Computed values

tetragonal Na<sub>2</sub>TaNbO<sub>6</sub> (sodium tantalum niobium oxide) in P4/mmm, #123, at 12 GPa
functional: PBEsol
enthalpy relative to the Pmm2 structure: 1.51 meV/atom